Computed values

DFT-HSE06 run on monoclinic HfO2, S_O–Zr_Hf, charge +1, spin 1/2, on the O site with 3 Hf at a mean 2.08 Å, about C1 symmetry, nucleus: Hf with 6 O at 2.06 to 2.18 Å and 1 S at 2.44 Å, 2.44 Å from the atom with the most spin (remark: this charge is never the stable one; the isotropic part lacks core polarization) finished: ¹⁷⁷Hf A-tensor eigenvalue of smallest magnitude = -12.8 MHz, ¹⁷⁷Hf HFC principal value A_ii (second largest in magnitude) = -13.3 MHz, ¹⁷⁷Hf HFC principal value A_ii (greatest in magnitude) = -15.2 MHz
TASK run on near-interfacial V_O defect with one S atom added, a-HfO2 on a-SiO2, in the amorphous HfO2, 0.3 Å away from interface 1 (remark: one site in one model; a metastable level in HSE06; the passivant doesn't stay bonded at the defect; includes a wider rearrangement of the stack; an unsure charge correction; the same calculation in HSE06 missed its lab check) finished: E(+6/+5) − E_V, with E_V of amorphous HfO2 = 3.16 eV
DFT-HSE06 run on near-interfacial silicon vacancy in a SiO2/Si0.75Ge0.25 heterostructure ((110) orientation, Si0.75Ge0.25 strained in plane to match silicon), Si0.75Ge0.25 side of interface 2, d = 6.5 Å, NN = 2 Ge + 2 Si (remark: one site in one model; this method missed its lab check) finished: Fermi-contact term A_iso for Si-29, atom of highest spin density, q = +1 = -246.0 MHz
DD-r2SCAN run on zinc-blende CdTe in F-43m, Ti on Cd's site, net spin 1 μB at charge +1 and 2 μB at charge 0 (remark: such barriers missed their lab check, and real ones can be far lower) finished: classical e⁻ capture barrier (CCD curve crossing, q_initial = +1) = 0.58 eV, ΔE_b for e⁻ capture (Marcus), initial charge state +1 = 0.52 eV, classical activation energy for hole capture at charge 0, from the CC diagram = 0.29 eV, activation barrier for capture of a hole at charge 0, Marcus model = 0.28 eV
RPBE on r2SCAN geometries run on In substituting for Ni in amorphous Ni50Ta50, unweighted average over sites (remark: not checked against measurements; a learned potential made the glass; some hops end in hardly any well; only 1 site gave a value; sites were chosen for an easy hop of the host's atom) finished: migration energy for exchange with a neighbouring Ni vacancy = 2.66 eV
rev-vdW-DF2//r2SCAN+rVV10 run on otherwise H-terminated Ge(110), reaction I* + H* → HI(g) (recombinative desorption) at two bonded surface atoms (Ge-I and Ge-H), 1.36 nm² simulation cell (remark: not checked against measurements) finished: E_rxn to fully separated products = 1.96 eV, ΔE_r to the adsorbed product state, prior to desorption = 1.63 eV, ΔE_des of the gaseous product = 0.33 eV
binary-encounter-Bethe (BEB) theory on Hartree-Fock orbitals with an ωB97M-V threshold run on gaseous Fe(C2Me2)(CO)4, name: (2-butyne)tetracarbonyliron (remark: not checked against measurements; its ionization threshold is unsure) finished: 8 eV total electron ionisation (EI) cross-section = 0.0406 Å², 10 eV total electron ionisation (EI) cross-section = 0.377 Å², 12 eV total electron ionisation (EI) cross-section = 1.02 Å², 15 eV total electron ionisation (EI) cross-section = 2.10 Å², 20 eV total electron ionisation (EI) cross-section = 5.38 Å², 30 eV total electron ionisation (EI) cross-section = 12.3 Å²
r2SCAN+rVV10 run on LaCl3(10-10) surface, reaction La* + Cl* + iPrOH(g) → La(OiPr)* + HCl(g) at a top La atom (originally bonded to 8 Cl), in-plane supercell area: 1.96 nm2 (remark: not checked against measurements) finished: reaction energy ΔE for taking up the ligand = 0.36 eV
PBEsol ΔSCF on r2SCAN+rVV10 geometries run on clean (110) surface of GaAs, C atom (bonded to H, 2 C and Hf; one of 5 alike) of intact adsorbed HfCp(NMe2)3, coverage 0.74 × 10¹⁴ cm⁻² (remark: its lab check passed, but had no case like this) finished: C 1s core-level binding energy (CLBE, from the surface's pre-adsorption vacuum level, aligned to one measured peak) = 289.93 eV
r2SCAN on HSE06 geometries run on HfZrO4 in Pc, Al_Hf–H_i, polar orthorhombic phase, Hf and Zr in alternate (001) planes, charge +1, spin 1/2, about C1 symmetry, nucleus: O with 2 Zr at 2.13 to 2.33 Å and 2 Hf at 2.17 to 2.22 Å, 2.75 Å from the atom with the most spin (remark: a lower, rearranged state exists) finished: ¹⁷O C_Q = -1.52 MHz, local spin population from Voronoi analysis = 0.022 electrons
optB88-vdW//rev-vdW-DF2 run on reaction Cu(iPr-amd)* + H* → Cu* + HiPr-amd* on Al/Cu-terminated η2-CuAl(001) (axes b < c < a), HiPr-amd: N,N'-diisopropylacetamidine, iPr-amd: N,N'-diisopropylacetamidinate (remark: the same calculation in rev-vdW-DF2 missed its lab check) finished: barrier height from the separately adsorbed reactants = 1.49 eV
rev-vdW-DF2 run on Co(CH3N(CH2)CH2CH2N(CH3)CH3) adsorbed on Al/Co-terminated CoAl(110) precovered with 5.5 AlCl per nm², periodic surface cell of 0.91 square nanometres (remark: an adsorbed state may be short-lived) finished: d(C–C) in the adsorbate = 1.50 Å
r2SCAN on HSE06 geometries run on quartz-type GeO2, Hf_Ge–V_Ge, q = -1, S = 1/2, approximately C1 symmetry finished: combined contribution of all germanium atoms to the net spin magnetisation = 0.00 electrons, combined contribution of all hafnium atoms to the net spin magnetisation = 0.00 electrons, combined contribution of all oxygen atoms to the net spin magnetisation = 1.01 electrons
ωB97M-V/SMD//B3LYP-D4 run on first intermediate in the aqueous cleavage of the Si-Ge bond of Si(OH)3-GeH3 (a cluster model of SiGe) by water (helped by NH3), 3 further explicit waters, etchant at 1 mol/L, associative path; at this point: adduct finished: Wiberg bond index of the Si–Ge bond to the leaving group = 0.85, IAO net charge q(Si) of the central atom = 1.55 e, leaving-germanium IAO charge = 0.10 e
PBEsol molecular dynamics run on monolayer of MoS2, one impact of a neutral 25 eV N atom, incident along the normal, on a line that passes 1.44 Å from S at the top and 1.89 Å from S at the top, slab at 0 K (remark: not checked against measurements; one trajectory, not a mean) finished: final number of broken substrate bonds = 0.00
transition-state theory on r2SCAN+rVV10 run on GeSe glass, one N2 molecule, at one cell's bottleneck, in a ring of 11 Ge and 5 Se atoms, centred 1.8 Å from the nearest atom of the undisturbed glass, closest contact N to Se 2.88 Å (remark: not checked against measurements; a learned potential made the glass; the top is approximate, as no saddle converged; uncertain by an order of magnitude or more; a real film may be far more permeable) finished: common logarithm of that cell's permeation coefficient in mol/(m s Pa) for a dilute gas at 25 °C = -38.3, common logarithm of that cell's permeation coefficient in mol/(m s Pa) for a dilute gas at 200 °C = -29.6, common logarithm of that cell's permeation coefficient in mol/(m s Pa) for a dilute gas at 400 °C = -25.1